First-principles data

At the TM level, Al7InN5AsP2 (space group Pm, No. 6) shows an excess enthalpy over a mechanical mixture of Pm InAl7N5P3 and Pm InAl7N5As3 of -4.475 meV atom⁻¹.